Calculated properties

α-cristobalite SiO2(101) surface with 4.9 single silanols/nm², etch step (*O)3SiCl + HCl(g) → (*O)2SiCl2 + *OH (HCl breaking the Si-O back bond), 1.63 nm² slab model | transition-state theory on HSE06-D3(BJ)//r2SCAN+rVV10 with a ωB97M-V cluster correction (remark: r2SCAN+rVV10 missed its lab check on barriers) | log10 of the reaction rate per free site in s⁻¹ from the gas phase at 1 Torr and 25 °C -23.7 | log10 of the reaction rate per free site in s⁻¹ from the gas phase at 1 Torr and 250 °C -12.7 | log10 of the reaction rate per free site in s⁻¹ from the gas phase at 1 Torr and 600 °C -6.7 | decadic logarithm of the barrier-crossing rate constant in s⁻¹ from the adsorbed state at 25 °C -19.1 | decadic logarithm of the barrier-crossing rate constant in s⁻¹ from the adsorbed state at 250 °C -5.8 | decadic logarithm of the barrier-crossing rate constant in s⁻¹ from the adsorbed state at 600 °C 1.2
H:Si(110) surface, reaction SnCl2(g) + H* → SnHCl2* (insertion in a surface bond) at a surface Si atom, lateral cell size 1.25 nm² | transition-state theory on rev-vdW-DF2//r2SCAN+rVV10 (remark: not checked against measurements) | log10 of the reaction rate per free site (s⁻¹) from the gas phase at 1 Torr and 400 °C -7.3 | log10 of the reaction rate per free site (s⁻¹) from the gas phase at 1 Torr and 600 °C -5.3 | log10 of the reaction rate per free site (s⁻¹) from the gas phase at 1 Torr and 800 °C -3.9 | log10 of the reaction rate per free site (s⁻¹) from the gas phase at 1 Torr and 1000 °C -3.0 | decadic logarithm of the unimolecular rate constant (s⁻¹) for reaction of the adsorbed complex at 400 °C 0.2 | decadic logarithm of the unimolecular rate constant (s⁻¹) for reaction of the adsorbed complex at 600 °C 3.0